Computed values

sodium cobalt oxide Na3CoO2 [P42/mnm], (1 0 0) surface plane, 4.6 Å thick by HSE => mean nearest-neighbour (NN) spacing 2.009 Å, slab thickness d between the centres of the outermost atoms 4.160 Å, shortest nearest-neighbor distance 1.730 Å
YHOS [P21/m] by SevenNet-l3i5 (machine-learned potential) => cell volume per atom 15.9 Å^3/atom
ordered In0.5Ga0.5P0.875As0.125 [Cm], Cd_{In} center (site 1 of 4), 1 out of 12 by r²SCAN => substitution energy 1.11 eV
intermetallic Rh4NiZn [C2/m] by PET-OMat-S (machine-learned potential) => ΔHf -0.07 eV per atom
ordered LaNiGe0.5Si0.5 [P-6m2] by BLYP => electronic DOS in a window of about ±0.4 eV centered on the Fermi energy 0.904 states/eV per atom
Fe6Al2B [P-62m], neutral Al-on-Fe antisite (14-fold site), 27-atom cell, from the pure elements by PET-OMat-S (machine-learned potential) => formation energy 0.14 eV
NbWS3Se [P3m1] by BEEF-vdW => electronic DOS in a window of about ±0.4 eV centered on the Fermi energy 0.407 states/eV per atom
ordered Cs0.5K0.5NaTe [P21/m] by GW (G0W0@PBEsol) => calculated electronic band gap 3.19 eV
ordered Mg0.5Cd0.5Sn4Te5 [P4/m] by r²SCAN (remark: doubtful) => electronic DOS in a window of about ±0.4 eV centered on the Fermi energy 0.102 states/eV per atom
ordered Cd0.8Hg0.2Se0.2Te0.8 [Cm], (0 1 0) surface plane, 9.1 Å thick by HSE => calculated Eg^dir 1.965 eV
cesium copper sulfide CsCuS [Cmcm] by GGA-PBEsol => electron band mass 0.35 mₑ
InSnBi [F-43m] by HSE => electronic DOS in a window of about ±0.4 eV centered on the Fermi energy 0.337 states/eV per atom
ordered Ge0.125Si0.875 [Pmn21], V_{Si}[0] center (site 6 of 7), 32-atom supercell, Si-rich conditions by HSE (remark: doubtful: it includes the strain energy of another functional's geometry) => formation energy 4.11 eV
intermetallic MoRh4Pt4 [I4/mmm] by HSE => calculated electronic band gap 0.00 eV
lithium strontium tantalum oxide LiSr4Ta3O12 [Im-3m] by MACE-MPA-0 (machine-learned potential) => polycrystalline P-wave velocity 5.831 km s⁻¹, aggregate shear-wave velocity VS 3.376 km s⁻¹, ΘD (elastic) 469.4 K
intermetallic Ti3In2 [R-3m] by PET-OMat-S (machine-learned potential) (remark: without LO-TO splitting) => top zone-centre optical mode 230 cm-1
Sc6MnBi2 [P-62m], Si substituting for Bi, 16.7% Si by HSE12s => electronic DOS in a window of about ±0.4 eV centered on the Fermi energy 0.586 states/eV per atom
intermetallic La2PtAu3Al4 [P-4m2], V_{La}[0] center, supercell size: 30 atoms by r²SCAN => electronic DOS in a window of about ±0.4 eV centered on the Fermi energy 0.508 states/eV per atom
6H-barium ruthenate, K_{Ba} center (site 1 of 2), 1 out of 6 by optPBE-vdW => electronic DOS in a window of about ±0.4 eV centered on the Fermi energy 0.705 states/eV per atom
Ga3Al3PAs5 [Pmm2] by GGA-PBEsol => lattice parameter along the a axis 3.984 Å, unit-cell parameter b 11.96 Å, unit-cell parameter c 5.617 Å
intermetallic TiNb5Mo6 [Immm] by HISS => calculated electronic band gap 0.00 eV
lanthanum gold arsenide LaAuAs [P3m1], V_{La}[0] center, supercell size: 27 atoms by GGA-PBEsol => electronic DOS in a window of about ±0.4 eV centered on the Fermi energy 0.499 states/eV per atom
Y3ZnN [Cmcm], (100) surface, 5.3 Å film by r²SCAN => calculated electronic band gap 0.00 eV
MnAu6CdAg [Cm] by SOGGA (remark: doubtful: it includes the strain energy of another functional's geometry) => alloy formation enthalpy from the C2/m parent compounds MnAu6Ag2 and MnAu6Cd2 -9.237 meV per atom
manganese iron zinc nitride MnFe2ZnN [P4/mmm] by DFT-LDA => electronic DOS in a window of about ±0.4 eV centered on the Fermi energy 1.108 states/eV per atom, spin polarization P close to the Fermi level -15.26 %, largest on-site spin moment 2.337 Bohr magnetons
aluminium fluoride [Pm-3m], Ga_{Al} center, 1 out of 16 by GGA-PBEsol => calculated maximum bandgap in the neighbourhood of the Fermi energy 7.104 eV, calculated HOMO-LUMO energy gap ΔEHL 7.104 eV [measured: undoped AlF3 (R-3c): band gap 11.0 eV (approximate value)]
Rb2CdCl2Br2 [I4/mmm] by DFT-LDA (remark: without LO-TO splitting) => top zone-centre optical mode 268 cm-1
HfCoSi2 [Cmcm] by PET-OMat-S (machine-learned potential) => cell volume per atom 14.5 Å^3/atom
lanthanum copper oxide La3CuO6, (110) film, film thickness ~10 Å, plane indexed on the ordered lattice, Se replacing the outermost O atoms by DFT-LDA => VBM depth below vacuum 5.67 eV
indium tin sulfide In2SnS5 [P1], Al_{In} center (site 1 of 2), 1 out of 8 by DD-PBE0 => calculated maximum bandgap in the neighbourhood of the Fermi energy 3.055 eV, calculated HOMO-LUMO energy gap ΔEHL 3.055 eV
indium gallium antimonide In4Ga3Sb7 [Cm], V_{Ga}[0] center (site 1 of 3), 42-atom cell, chemical potentials of the pure elements by MACE-MPA-0 (machine-learned potential) => formation energy 1.58 eV
ordered InGa0.5Al0.5Se3 [C2/c] by GGA-PBEsol => bulk modulus B 28 GPa